argutite (germania), Cr on the Ge site, N↑ − N↓ equivalent to 2 μB at q = 0 and 3 μB at q = -1 by hybrid DFT (HSE06) (remark: such barriers missed their lab check, and real ones can be far lower) => classical electron capture barrier at charge 0 from the configuration coordinate diagram 0.51 eV, Marcus barrier for conduction-band electron capture by the 0 charge state 0.53 eV, ΔE_b for hole capture, q = -1 (classical, from potential energy curves along the configuration coordinate) 0.14 eV, nonradiative hole capture barrier in the Marcus approximation, charge state -1 before capture 0.13 eV
monoclinic gallium(III) oxide, S on the O site, O site with Ga coordination number 3 and average bond distance 1.91 Å, supercell moment 0 μB for charge +2, 1 μB for charge +1 by DFT (r2SCAN) (remark: one charge is never the lowest (negative U); one vibration describes it poorly; from an extrapolated curve; such barriers missed their lab check, and real ones can be far lower) => classical electron capture barrier at charge +2 from the configuration coordinate diagram 0.03 eV, Marcus barrier for conduction-band electron capture by the +2 charge state 0.00 eV
diamond cubic Si [Fd-3m], interstitial F next to interstitial O, net spin 0 μB at charge +1 and 1 μB at charge 0 by HISS (remark: one charge is never the lowest (negative U); such barriers missed their lab check, and real ones can be far lower) => ΔE_b for hole capture, q = 0 (classical, from potential energy curves along the configuration coordinate) 0.84 eV
baddeleyite-type hafnia, hafnium–oxygen divacancy, O site with 3 Hf ligands, mean bond length 2.08 Å, net spin moment 0 μB when the charge is -2 and 1 μB when it is -3, metastable geometry at charge -2 by hybrid DFT (HSE06) (remark: such barriers missed their lab check, and real ones can be far lower) => classical electron capture barrier at charge -2 from the configuration coordinate diagram 0.04 eV, Marcus barrier for conduction-band electron capture by the -2 charge state 0.04 eV
cubic diamond (carbon), pair made of Ge at a substitutional site and Mg at a substitutional site, N↑ − N↓ equivalent to 0 μB at q = 0 and 1 μB at q = -1 by DD-r²SCAN (remark: it has rearranged away from the named sites; the carrier changes its orbital on the way; from an extrapolated curve; such barriers missed their lab check, and real ones can be far lower) => classical electron capture barrier at charge 0 from the configuration coordinate diagram 0.12 eV
β-Si3N4 [P63/m], Ge on Si's site next to interstitial H, net spin 1 μB at charge 0 and 0 μB at charge -1 by DFT (r2SCAN) (remark: it has rearranged away from the named sites; one charge is never the lowest (negative U); such barriers missed their lab check, and real ones can be far lower) => classical electron capture barrier at charge 0 from the configuration coordinate diagram 1.00 eV, Marcus barrier for conduction-band electron capture by the 0 charge state 1.23 eV, ΔE_b for hole capture, q = -1 (classical, from potential energy curves along the configuration coordinate) 0.22 eV, nonradiative hole capture barrier in the Marcus approximation, charge state -1 before capture 0.12 eV
cubic gallium(III) arsenide, pair made of Cu on the Ga site and H at an interstitial site, N↑ − N↓ equivalent to 1 μB at q = 0 and 0 μB at q = -1 by HISS (remark: from an extrapolated curve; such barriers missed their lab check, and real ones can be far lower) => ΔE_b for hole capture, q = -1 (classical, from potential energy curves along the configuration coordinate) 0.04 eV, nonradiative hole capture barrier in the Marcus approximation, charge state -1 before capture 0.03 eV
InGaZnO4 [P2/m], Li on Zn's site next to N on O's site, with its cations ordered, on the O site with 2 Ga + 2 Zn neighbours at a mean 2.03 Å, net spin 1 μB at charge -1 and 0 μB at charge -2 by hybrid DFT (HSE06) (remark: the pair isn't bound at some charges; from an extrapolated curve; such barriers missed their lab check, and real ones can be far lower) => ΔE_b for hole capture, q = -2 (classical, from potential energy curves along the configuration coordinate) 0.47 eV
wurtzite BeO [P63mc], F on O's site, net spin 0 μB at charge -1 and 1 μB at charge -2 by DFT (r2SCAN) (remark: one charge is never the lowest (negative U); one charge would lose its carrier to a band; such barriers missed their lab check, and real ones can be far lower) => classical electron capture barrier at charge -1 from the configuration coordinate diagram 0.48 eV
BN [F-43m], vacancy of B, net spin 2 μB at charge +1 and 3 μB at charge 0, in a metastable form at charge +1 by DFT (r2SCAN) (remark: may be a broken-symmetry spin state; one charge would lose its carrier to a band; such barriers missed their lab check, and real ones can be far lower) => ΔE_b for hole capture, q = 0 (classical, from potential energy curves along the configuration coordinate) 0.22 eV, nonradiative hole capture barrier in the Marcus approximation, charge state 0 before capture 0.22 eV
wurtzite aluminum nitride [#186], O on the N site, N↑ − N↓ equivalent to 0 μB at q = +1 and 1 μB at q = 0 by HISS (remark: one charge is never the lowest (negative U); from an extrapolated curve; such barriers missed their lab check, and real ones can be far lower) => classical electron capture barrier at charge +1 from the configuration coordinate diagram 0.11 eV, Marcus barrier for conduction-band electron capture by the +1 charge state 0.13 eV
alpha-quartz silicon dioxide [#154], pair made of P on the Si site and an O self-interstitial, total spin moment of 1 μB in the 0 charge state and 0 μB in the -1 charge state, with a metastable structure in the -1 charge state by HISS (remark: from an extrapolated curve; such barriers missed their lab check, and real ones can be far lower) => ΔE_b for hole capture, q = -1 (classical, from potential energy curves along the configuration coordinate) 1.51 eV
hexagonal La2O3 [P-3m1], Sn on La's site, net spin 0 μB at charge +1 and 1 μB at charge 0, in a metastable form at charge +1 by DD-r²SCAN (remark: one charge is never the lowest (negative U); from an extrapolated curve; such barriers missed their lab check, and real ones can be far lower) => classical electron capture barrier at charge +1 from the configuration coordinate diagram 0.27 eV
diamond-cubic germanium, pair made of N at a substitutional site and Sn at a substitutional site, N↑ − N↓ equivalent to 0 μB at q = +1 and 1 μB at q = 0 by DFT (r2SCAN) (remark: depends on the cell's size; from an extrapolated curve; such barriers missed their lab check, and real ones can be far lower) => classical electron capture barrier at charge +1 from the configuration coordinate diagram 1.52 eV
4H-SiC [P63mc], Al on C's site, on the quasi-cubic site of C, net spin 1 μB at charge +2 and 2 μB at charge +1, in a metastable form at charge +1 by hybrid DFT (HSE06) (remark: the same atoms are lower as another defect; the spin is unsure; a lower electronic state was found; the carrier changes its orbital on the way; from an extrapolated curve; such barriers missed their lab check, and real ones can be far lower) => ΔE_b for hole capture, q = +1 (classical, from potential energy curves along the configuration coordinate) 0.00 eV
zinc-blende SiGe [#216], pair made of C on the Si site and H at an interstitial site, atomically ordered alloy, net magnetization 0 μB/cell (q = +1), 1 μB/cell (q = 0) by HISS (remark: the same atoms are lower as another defect; such barriers missed their lab check, and real ones can be far lower) => ΔE_b for hole capture, q = 0 (classical, from potential energy curves along the configuration coordinate) 0.02 eV, nonradiative hole capture barrier in the Marcus approximation, charge state 0 before capture 0.04 eV
HZO [#7], Hf-site vacancy, N↑ − N↓ equivalent to 0 μB at q = 0 and 1 μB at q = -1 by hybrid DFT (HSE06) (remark: the same atoms are lower as another defect; a lower electronic state was found; the carrier changes its orbital on the way; one vibration describes it poorly; the host also self-traps holes; such barriers missed their lab check, and real ones can be far lower) => ΔE_b for hole capture, q = -1 (classical, from potential energy curves along the configuration coordinate) 0.38 eV, nonradiative hole capture barrier in the Marcus approximation, charge state -1 before capture 0.21 eV
wurtzite ZnO [P63mc], In on Zn's site next to a vacancy of O, net spin 0 μB at charge +3 and 1 μB at charge +2, in a metastable form at charge +3 by HISS (remark: one charge is never the lowest (negative U); the pair isn't bound at some charges; one vibration describes it poorly; from an extrapolated curve; such barriers missed their lab check, and real ones can be far lower) => classical electron capture barrier at charge +3 from the configuration coordinate diagram 0.18 eV
bixbyite indium(III) oxide, Zn on the In site, In site with 6 O ligands, mean bond length 2.19 Å, net spin moment 1 μB when the charge is 0 and 0 μB when it is -1, metastable geometry at charge 0 by DFT (r2SCAN) (remark: the same atoms are lower as another defect; such barriers missed their lab check, and real ones can be far lower) => classical electron capture barrier at charge 0 from the configuration coordinate diagram 0.16 eV
rhombohedral LAO, Ca on the La site, N↑ − N↓ equivalent to 2 μB at q = +1 and 1 μB at q = 0 by HISS (remark: from an extrapolated curve; such barriers missed their lab check, and real ones can be far lower) => ΔE_b for hole capture, q = 0 (classical, from potential energy curves along the configuration coordinate) 0.11 eV, nonradiative hole capture barrier in the Marcus approximation, charge state 0 before capture 0.13 eV
wurtzite GaN [P63mc], Ca on Ga's site next to a vacancy of Ga, net spin 1 μB at charge -1 and 2 μB at charge -2, in a metastable form at charge -2 by DFT (r2SCAN) (remark: one charge is never the lowest (negative U); the pair isn't bound at some charges; one charge would lose its carrier to a band; such barriers missed their lab check, and real ones can be far lower) => classical electron capture barrier at charge -1 from the configuration coordinate diagram 0.28 eV
C-type yttria, Fe on the Y site, Y site with O coordination number 6 and average bond distance 2.28 Å, supercell moment 4 μB for charge +1, 5 μB for charge 0 by hybrid DFT (HSE06) (remark: such barriers missed their lab check, and real ones can be far lower) => classical electron capture barrier at charge +1 from the configuration coordinate diagram 1.67 eV
monoclinic zirconium dioxide, C at an interstitial site, total spin moment of 1 μB in the +3 charge state and 0 μB in the +2 charge state, with a metastable structure in the +2 charge state by DFT (r2SCAN) (remark: one charge is never the lowest (negative U); such barriers missed their lab check, and real ones can be far lower) => classical electron capture barrier at charge +3 from the configuration coordinate diagram 0.15 eV, Marcus barrier for conduction-band electron capture by the +3 charge state 0.07 eV
zinc-blende ZnSe [F-43m], interstitial H, net spin 0 μB at charge +1 and 1 μB at charge 0 by hybrid DFT (HSE06) (remark: a lower electronic state was found; one charge is never the lowest (negative U); one vibration describes it poorly; such barriers missed their lab check, and real ones can be far lower) => ΔE_b for hole capture, q = 0 (classical, from potential energy curves along the configuration coordinate) 0.15 eV
anatase TiO2 [I41/amd], N on O's site, net spin 2 μB at charge +3 and 1 μB at charge +2, in a metastable form at charge +2 by HISS (remark: one charge is never the lowest (negative U); the host also self-traps holes; from an extrapolated curve; such barriers missed their lab check, and real ones can be far lower) => ΔE_b for hole capture, q = +2 (classical, from potential energy curves along the configuration coordinate) 0.21 eV
zinc-blende aluminum arsenide, O on the As site, N↑ − N↓ equivalent to 0 μB at q = +1 and 1 μB at q = 0 by hybrid DFT (HSE06) (remark: such barriers missed their lab check, and real ones can be far lower) => ΔE_b for hole capture, q = 0 (classical, from potential energy curves along the configuration coordinate) 0.56 eV, nonradiative hole capture barrier in the Marcus approximation, charge state 0 before capture 0.52 eV